## monoclinic Y3ScAl4O12 (Pm)
r2SCAN results
atomic volume: 10 A^3/atom

## Bi9AuNb4W4O36 (Pm)
HSE06 results
calculated Eg (direct): 2.82 eV

## orthorhombic Ca5Pb2O8 (Immm)
r2SCAN results
atomic volume: 15 A^3/atom

## hexagonal SrCuSb (P63/mmc), (10-12) surface
r2SCAN+rVV10 results
surface formation energy: 0.9 J/m2

## trigonal Ni2In2Sn (P3m1), (11-20) surface, sites: 2
RPA, on RPBE's structures results
RPA adsorption energy of CO: -0.85 eV

## tetragonal LiSbN2 (I41/amd)
HSE06 results
calculated Eg (direct): 2.89 eV
calculated energy gap including spin-orbit interaction: 1.98 eV

## orthorhombic Ba6Sr4La2Cu3O6N6 (Fmmm)
PBEsol results
calculated bandgap: 0.0 eV

## monoclinic SnGe3(SeO3)8 (P21/c), (001) surface
r2SCAN+rVV10 results
surface formation energy: 1.0 J/m2

## orthorhombic V3Cu4 (Cmme)
PBEsol results
atomic volume: 12 A^3/atom

## cubic Mg2NiPt (Fm-3m), neutral V_Ni center
r2SCAN results
M_tot(with vacancy) − M_tot(pristine): 0.95 μB

## orthorhombic Cs2CdSe2 (Ibam)
HSE06 results
calculated bandgap: 3.0 eV

## Sr4La12Ni16Sn29Sb3 (Cmm2)
r2SCAN results
r²SCAN adsorption energy difference ΔE_H − ΔE_CO: 1.46 eV